Calculated properties

We ran DFT (r2SCAN) on TiAl3-type TaNi₃ and found that its phonon energy below which half of the resistivity at 77 K lies is 18 meV.
We ran r²SCAN+rVV10 and r²SCAN on MgZnSnSe₄ in I4̄ and found that its electron Frohlich coupling is 0.531, its electron polaron binding is 15 meV, its electron polaron mass is 0.23 m_e, its hole Frohlich coupling is 1.03, its hole polaron binding is 29 meV and its hole polaron mass is 0.92 m_e.
We ran r²SCAN with spin–orbit coupling on ScNbS₄ in C2/m (remark: The undoped crystal's own electrons and holes change the coefficient by 10 μV/K or more up to 10²⁰ per cm³ at 300 K, up to 10²⁰ at 600 K and up to 10²⁰ at 900 K, and the second set's often at heavier doping and lower temperature too. Those values, of which some even have their sign reversed, hang on the gap, and on giving electrons and holes the same relaxation time. r2SCAN usually makes a gap too narrow. HSE06 gives these bands a gap of 0.32 eV) and found that its undoped Seebeck coefficient (third, 300 K) is 96 μV/K, its undoped Seebeck coefficient (third, 600 K) is 197 μV/K and its undoped Seebeck coefficient (third, 900 K) is 242 μV/K.
When PbZrO4 in I41md is calculated with DFT (r2SCAN), the nearest neighbours (Zr–O) is 2.10 Å and the nearest neighbours (Pb–O) is 2.13 Å.
When Ba₂OsH₆ in Fm3̄m is calculated with DFT (r2SCAN) (remark: without LO-TO splitting), the highest zone-center phonon frequency is 1857 cm⁻¹.
We ran DFT (r2SCAN) on NaTi₂(AsO₄)₃ in R3̄c (remark: has imaginary modes) and found that its most imaginary phonon frequency is -22 cm-1, its highest phonon frequency is 1041 cm-1 and its highest longitudinal phonon frequency at gamma is 1041 cm-1.
When ordered Sr₃.₅Ca₀.₅PdO₆ in R32 is calculated with DFT (r2SCAN), the rms displacement along one axis at 298 K (Sr) is 0.077 Å, the rms displacement along one axis at 298 K (Ca) is 0.075 Å, the rms displacement along one axis at 298 K (Pd) is 0.057 Å and the rms displacement along one axis at 298 K (O) is 0.083 Å.
We ran r²SCAN with spin–orbit coupling on p-type carriers in Ba₃Sc₂WO₉ in P3̄m1 and found that its Seebeck coefficient at 300 K (doping 1e+18 per cm³) is 696 μV/K, its Seebeck coefficient at 300 K (doping 1e+19 per cm³) is 500 μV/K, its Seebeck coefficient at 300 K (doping 1e+20 per cm³) is 314 μV/K and its Seebeck coefficient at 300 K (doping 1e+21 per cm³) is 159 μV/K.